At the r2SCAN level, C1 Ge2 Si4 Sn1 [No. 6] (under biaxial strain of +2% in the (001) plane, other dimensions fixed) shows a density of states within about 0.2 eV of the Fermi energy of 0.098 states/eV per atom, an E_strain of 10.09 meV atom⁻¹ and an average in-plane stress (tensile positive) of 3.964 GPa.
At the MS2 level, C1 Mg1 Zr3 [No. 221] shows a density of states within about 0.2 eV of the Fermi energy of 0.504 states/eV per atom.
At the optPBE-vdW level, Co1 In1 Mn2 [No. 216] ((111) in-plane biaxial strain of -0.5%) (remark: not the ground state) shows a density of states within about 0.2 eV of the Fermi energy of 0.749 states/eV per atom, a mean Fermi speed of 2.971 10⁵ m/s, a spin polarization P close to the Fermi level of -32.92 %, a maximum site-projected spin moment of 3.404 μB, an E_strain of 0.582 meV atom⁻¹ and an average in-plane stress (tensile positive) of -1.014 GPa.
At the r2SCAN+rVV10 level, D022 TaPt₃ [No. 139] shows a density of states within about 0.2 eV of the Fermi energy of 0.356 states/eV per atom and a mean Fermi speed of 5.676 10⁵ m/s.
At the HSE12 level, Au1 Ga1 Sc1 Ti1 [No. 99] shows a density of states within about 0.2 eV of the Fermi energy of 0.502 states/eV per atom and a mean Fermi speed of 4.841 10⁵ m/s.
At the SOGGA level, Au4 In1 Sn1 [No. 65] shows a density of states within about 0.2 eV of the Fermi energy of 0.327 states/eV per atom.
According to PBEsol, Ca1 Ga3 Mg1 [No. 119] has a density of states within about 0.2 eV of the Fermi energy of 0.241 states/eV per atom, a Voigt–Reuss–Hill shear modulus of 38.12 GPa, an E_VRH of 92.52 GPa, a stiffness matrix element C11 of 93.83 GPa, a stiffness matrix element C12 of 39.44 GPa and a stiffness matrix element C13 of 24.11 GPa.
At the BEEF-vdW level, Al4 Nb1 Ru5 [No. 123] shows a density of states within about 0.2 eV of the Fermi energy of 0.634 states/eV per atom.
At the PBEsol level, TiVGe [I4/mmm] (+0.5% uniaxial strain along [100]) shows a density of states within about 0.2 eV of the Fermi energy of 0.565 states/eV per atom, an E_strain of 0.046 meV atom⁻¹ and an axial stress under uniaxial loading (tensile positive) of 0.192 GPa.
At the WC level, TiP-type ZrAs (applied [112̄0]–[0001] shear of +3.6%) shows a density of states within about 0.2 eV of the Fermi energy of 0.323 states/eV per atom.
At the HSE12+SOC level, TiVSi2 [Immm] shows a density of states within about 0.2 eV of the Fermi energy of 0.337 states/eV per atom and a mean Fermi speed of 6.607 10⁵ m/s.
At the HSE06 level, MgTiPtIr [F-43m] shows a density of states within about 0.2 eV of the Fermi energy of 0.528 states/eV per atom and a mean Fermi speed of 5.449 10⁵ m/s.
At the LDA level, Au1 Pd1 Ru1 V1 [No. 47] shows a density of states within about 0.2 eV of the Fermi energy of 0.910 states/eV per atom, a mean Fermi speed of 2.577 10⁵ m/s, a spin polarization P close to the Fermi level of 47.07 % and a maximum site-projected spin moment of 0.571 μB.
At the r2SCAN level, Pd1 Pt1 W1 [No. 63] ((100) in-plane biaxial strain of +2.4%) shows a density of states within about 0.2 eV of the Fermi energy of 0.590 states/eV per atom, an E_strain of 29.66 meV atom⁻¹ and an average in-plane stress (tensile positive) of 12.66 GPa.
According to MS-PBEl, ZrWS2Te2 [P3m1] (at 6 GPa) has a density of states within about 0.2 eV of the Fermi energy of 0.420 states/eV per atom.
According to LDA (VWN), Ga1 Ni1 Pt2 [No. 123] has a density of states within about 0.2 eV of the Fermi energy of 0.953 states/eV per atom, a mean Fermi speed of 2.707 10⁵ m/s and a maximum site-projected spin moment of 0.000 μB.
According to r2SCAN, Cu1 Hf4 Pt1 [No. 123] has a density of states within about 0.2 eV of the Fermi energy of 0.583 states/eV per atom, a directionally averaged bare plasma frequency of 3.642 eV, an in-plane Drude plasma frequency of 4.098 eV, a c-axis unscreened plasma energy of 2.489 eV, a mean ρ_0 × λ over crystal directions of 16.98 10⁻¹⁶ Ω m² and an in-plane ρλ product of 13.24 10⁻¹⁶ Ω m².
At the WC level, Bi2 Cd2 Mg1 [No. 164] shows a density of states within about 0.2 eV of the Fermi energy of 0.279 states/eV per atom, a Voigt–Reuss–Hill shear modulus of 6.08 GPa, an E_VRH of 17.44 GPa, a stiffness matrix element C11 of 52.97 GPa, a stiffness matrix element C12 of 49.73 GPa and a stiffness matrix element C13 of 32.17 GPa.
At the r2SCAN+rVV10 level, Ni2 Pb1 Ti1 [No. 225] (in the TiNi₂Sn lattice) shows a density of states within about 0.2 eV of the Fermi energy of 0.565 states/eV per atom, a mean Fermi speed of 3.585 10⁵ m/s and a maximum site-projected spin moment of 0.000 μB.
According to r2SCAN+D4, Hg5 S1 Te4 [No. 160] has a density of states within about 0.2 eV of the Fermi energy of 0.053 states/eV per atom.
According to r2SCAN, Ge1 S1 Sc2 [No. 166] has a density of states within about 0.2 eV of the Fermi energy of 0.219 states/eV per atom and a mean Fermi speed of 5.189 10⁵ m/s.
At the vdW-DF-cx level, L21 Cu₂ZnAl [No. 225] shows a density of states within about 0.2 eV of the Fermi energy of 0.172 states/eV per atom and a mean Fermi speed of 14.16 10⁵ m/s.
According to rVV10, 1T-TaSe2 [P-3m1] (+0.8% uniaxial strain along [11-20]) has a density of states within about 0.2 eV of the Fermi energy of 0.568 states/eV per atom, a mean Fermi speed of 4.822 10⁵ m/s, an E_strain of 0.573 meV atom⁻¹ and an axial stress under uniaxial loading (tensile positive) of 0.914 GPa.
At the r2SCAN+SOC level, Hf1 Pd2 Zr3 [No. 99] shows a density of states within about 0.2 eV of the Fermi energy of 0.659 states/eV per atom.
At the r2SCAN level, Au2 Sr1 Zn2 Zr1 [No. 164] shows a density of states within about 0.2 eV of the Fermi energy of 0.630 states/eV per atom, a directionally averaged bare plasma frequency of 4.129 eV, an in-plane Drude plasma frequency of 4.794 eV, a mean ρ_0 × λ over crystal directions of 15.91 10⁻¹⁶ Ω m² and an in-plane ρλ product of 12.19 10⁻¹⁶ Ω m².
At the r2SCAN+SOC level, Ga4 In1 P2 Sb3 [No. 160] (pressurized to 1 GPa) shows a density of states within about 0.2 eV of the Fermi energy of 0.017 states/eV per atom.
According to SCAN, Al2 Mo1 W1 [No. 225] has a density of states within about 0.2 eV of the Fermi energy of 1.180 states/eV per atom and a mean Fermi speed of 4.610 10⁵ m/s.
At the TM level, C1 Ta1 Zr3 [No. 221] shows a density of states within about 0.2 eV of the Fermi energy of 0.960 states/eV per atom.
According to PBEsol, B1 Cu3 S4 [No. 121] has a density of states within about 0.2 eV of the Fermi energy of 0.586 states/eV per atom, a Voigt–Reuss–Hill shear modulus of 37.73 GPa, an E_VRH of 101.5 GPa, a stiffness matrix element C11 of 138.3 GPa, a stiffness matrix element C12 of 98.25 GPa and a stiffness matrix element C13 of 89.69 GPa.
At the HISS level, Hg5S4Se [I4/mmm] (on the lattice of Pb5S4Se) shows a density of states within about 0.2 eV of the Fermi energy of 0.401 states/eV per atom.
According to LDA (VWN), Hf2 Mo1 Zr1 [No. 123] (in the ZrTi₂Mo lattice) has a density of states within about 0.2 eV of the Fermi energy of 1.351 states/eV per atom and a mean Fermi speed of 4.090 10⁵ m/s.
At the HSE06 level, Au1 Sn1 Sr1 Zn2 [No. 107] shows a density of states within about 0.2 eV of the Fermi energy of 0.280 states/eV per atom.